DFT results

C22H32S4 in P-1 by r²SCAN+rVV10 → ΔE_hull 104 meV per atom, cohesive energy 4.50 eV per atom, mass per unit volume 1.39 g cm⁻³